First-principles data

When TaVRu2 [P4/mmm] is calculated with DFT (PBEsol), the electronic DOS in a window of about ±0.2 eV centered on the Fermi energy is 1.490 states/eV per atom, the avg. Fermi velocity vF is 3.268 10⁵ m/s, the Hill shear modulus is 74.60 GPa, the aggregate Young's modulus Y (VRH) is 204.9 GPa, the C11 is 374.4 GPa and the C12 is 205.6 GPa.